Calculated properties

crystal	symmetry	case	method	remark	hole capture cross-section σ_p at 300 K via direct multiphonon emission, defect charge q = -2 before capture [cm²]
wurtzite AlN	P63mc	Be on Al's site next to interstitial H, net spin 1 μB at charge -1 and 0 μB at charge -2	DD-r2SCAN + one-dimensional multiphonon theory with HSE06 coupling	one charge is never the lowest (negative U); the pair isn't bound at some charges; from an extrapolated curve; other routes probably dominate; depends on where the coupling is taken; such values missed their lab check badly, and real capture can be far faster	3.5e-21